First-principles data

According to PBE0-D3(BJ)//ωB97X-D3(BJ), the bimolecular gas-phase exchange ReF6 + AlH3 → ReHF5 + AlH2F (remark: not checked against measurements; strong spin-orbit coupling is left out) has a H(TS) − H(separated reactants) at 298 K, doublet path, step 1 of 2 of -7.7 kJ/mol.

At the PBE0-D3(BJ)//ωB97X-D3(BJ) level, the gas-phase ligand exchange Rh(MeCp)(chd) + AlCl3 → Rh(chd)Cl + Al(MeCp)Cl2 (chd: 1,3-cyclohexadiene) (remark: not checked against measurements; one step's saddle wasn't found in DFT) shows a TS enthalpy at 298 K relative to separated reactants (singlet pathway, step 1 of 2) of -23.8 kJ/mol.

According to ωB97M-V//ωB97X-D3(BJ), the gas-phase protolysis Ti(CH3)2Cp2 + HI → Ti(CH3)Cp2I + CH4 (remark: this method missed its lab check on activation energies) has a TS enthalpy at 298 K relative to separated reactants (singlet pathway, step 1 of 2) of 12.2 kJ/mol.

At the CCSD(T)//ωB97X-D3(BJ) level, the gas-phase oxidative-addition pathway from MoCl4 + GeH4 to MoH(GeH3)Cl4 (remark: the same calculation in ωB97M-V missed its lab check on activation energies; part of the path wasn't followed, so the barrier may be higher; its basis overbinds saddles with such heavy atoms, so the barrier is probably too low) shows a singlet TS enthalpy at 298 K with respect to the isolated reactants of 107.4 kJ/mol.

According to ωB97M-V//ωB97X-D3(BJ), the gas-phase ligand transfer Ir(acac)(CO)2 + TiCl4 -> IrCl(CO)2 + Ti(acac)Cl3 (acac: acetylacetonate) (remark: not checked against measurements) has a TS enthalpy at 298 K relative to separated reactants (singlet pathway, step 2 of 2) of -42.0 kJ/mol.

At the PW6B95-D3(BJ)//ωB97X-D3(BJ) level, the gas-phase protolysis PtH(CH3)(cod) + H2 → PtH2(cod) + CH4 (cod: 1,5-cyclooctadiene) (remark: the same calculation in ωB97M-V missed its lab check on activation energies) shows a TS enthalpy at 298 K relative to separated reactants (singlet pathway, step 1 of 2) of 92.7 kJ/mol.

According to PW6B95-D3(BJ)//ωB97X-D3(BJ), the reaction of SiCl(NH2)3 with NH3 to form Si(NH2)4 and HCl in the gas phase (remark: the same calculation in ωB97M-V missed its lab check on activation energies) has a TS enthalpy at 298 K relative to separated reactants (singlet pathway, step 1 of 2) of 24.4 kJ/mol.

At the r²SCAN-D4//ωB97X-D3(BJ) level, the bimolecular gas-phase exchange WO2Cl2 + BBr3 → WO2BrCl + BBr2Cl (remark: not checked against measurements) shows a TS enthalpy at 298 K relative to separated reactants (singlet pathway, step 1 of 2) of 34.8 kJ/mol.

According to PBE0-D3(BJ)//ωB97X-D3(BJ), the gas-phase ligand exchange NbCp(CO)4 + Al(CH3)3 → Nb(CH3)(CO)4 + Al(CH3)2Cp (remark: not checked against measurements; the saddle lies below the separated products; part of the path wasn't followed, so the barrier may be higher) has a singlet TS enthalpy at 298 K with respect to the isolated reactants of 147.2 kJ/mol.

According to ωB97M-V//ωB97X-D3(BJ), the gas-phase silylation Cu(dmap)2 + SiHCl3 → Cu(SiCl3)(dmap) + Hdmap (Hdmap: 1-dimethylamino-2-propanol, dmap: 1-dimethylamino-2-propoxide) (remark: not checked against measurements) has a H(TS) − H(separated reactants) at 298 K, doublet path, step 2 of 2 of 21.6 kJ/mol.